Calculated properties

* V6GeSi in Pm-3, No. 200, +2.4% uniaxial strain along [001]: DFT-PBE ρ 6.322 g/cm^3, average distance from each atom to its closest neighbor 2.395 Å, shortest Si–neighbor distance in the first coordination shell 2.623 Å, longest Si bond length in the first coordination shell 2.668 Å, average transverse strain -0.758 %
* Co3PtSi4 in R3, No. 146: DFT (LDA) ΔE_f -0.6 eV/atom